KMg4SbBi2 (space group P4/mmm, tetragonal), uniaxial [001] strain of +2.4% | PET-OMAD-S (machine-learned potential) (remark: without LO-TO splitting) | top zone-centre optical mode: 256 cm⁻¹
RbBrF2 (space group P6_3/mmc, hexagonal), (0001) plane strained biaxially by +2% | AM05 | volume: 28.5 Å3/atom
Mo2Ti3Nb4 (space group P-3m1, trigonal) | MACE-MPA-0 (machine-learned potential) | B_0: 151 GPa
hafnia (HfO2) (space group P4_2/nmc, tetragonal), shear strain of +3.6% between the [001] and [110] directions | MS-B86bl | strain energy: -0.211 meV/atom | shear stress component: -0.078 GPa